First-principles data

## chlorine substituting for copper at the metastable Σ5 (310)[001] symmetric tilt GB in θ-CuAl2, one solute atom per 0.91 nm²
RPBE results
remark: not checked against measurements; a lower structure may exist; may depend strongly on the coverage; the solute relaxes over 1 Å off that site
segregation energy from its most stable form, off the lattice sites beside an empty Cu site, in bulk CuAl2 (negative if bound) (most stable site): -1.66 eV

## TiSi2O6 (amorphous), one triplet O2 molecule, at one cell's bottleneck, in a ring of 2 Ti, 4 Si and 6 O atoms, centred 1.97 Å from the nearest atom of the undisturbed glass, closest contact O to O 2.52 Å
r2SCAN on r2SCAN+rVV10 geometries results
remark: not checked against measurements; a learned potential made the glass; the search can miss sites where the gas takes an electron or reacts
barrier to permeation (highest point of the easiest path through the glass, relative to the free gas): 0.95 eV
barrier to diffusion (highest point of the easiest path through the glass, relative to the lowest site): 1.05 eV

## α-cristobalite SiO2(101) with 4.9 single silanols per nm², band of the Hf-O stretch of OH bonded to Hf (mixed with the motion of the slab's own bonds; Hf-O stretch of O bonded to Hf and Si; 2 modes per cell) at the reacting site after the step O-HfI3* + H2O → O-HfI2(OH)* + HI (earlier: HfI4 binds at O-H and loses I as HI), 1.6 nm² cell
rev-vdW-DF2 results
remark: such values missed their lab check in r2SCAN+rVV10; the product may have lower forms; less sure, as it couples to atoms that were held
harmonic wavenumber (intensity-weighted mean): 574 cm-1

## atomic H adsorbed on Si-terminated tetragonal WSi2(112) precovered with 7.2 Si per nm², 1.24 nm² cell
rev-vdW-DF2 results
remark: the surface itself rearranges; an adsorbed state may be short-lived
shortest bond from adsorbate H to surface Si: 1.50 Å

## zinc-blende InP (space group F-43m, #216), vacancy–cadmium defect pair (VP–CdIn), in its lowest form at each charge
r²SCAN results
lowest principal value of the elastic dipole (positive if it expands the crystal) (charge +2, Fermi level at the valence band top): 8.0 eV
middle principal value of the elastic dipole (positive if it expands the crystal) (charge +2, Fermi level at the valence band top): 10.7 eV
highest principal value of the elastic dipole (positive if it expands the crystal) (charge +2, Fermi level at the valence band top): 10.7 eV

## the reaction Hf(NH2)CpCl2* + H* → Hf(NH2)CpCl* + HCl* on Hf/N-terminated HfN(100)
optB88-vdW//rev-vdW-DF2 results
remark: the same calculation in rev-vdW-DF2 missed its lab check; freeing the products takes more than this barrier; only an estimate, as no saddle converged; a reactant or product has no intact minimum
activation barrier from the separately adsorbed reactants: 2.30 eV

## ZrB2 (space group P6/mmm), Pd migration by the interstitial mechanism
RPBE on r2SCAN geometries results
remark: not checked against measurements
migration barrier (within the (001) plane): 3.30 eV
upper bound on the migration barrier (in all three dimensions): 3.37 eV
energy of the true interstitial above the lowest form, where it takes a host atom's site: 2.95 eV
migration barrier as a true interstitial, never resting on a host atom's site: 0.35 eV

## bare iridium (111) substrate, band of the umbrella of CH3 bonded to C (2 modes per cell) at the reacting site before the step ZnEt* → Zn* + Et* (earlier: ZnEt2 dissociates at its bond to Et), 1.0 nm² cell
GGA-PBEsol results
remark: not checked against measurements
infrared intensity (per cell, field normal to the surface): 2.2 km/mol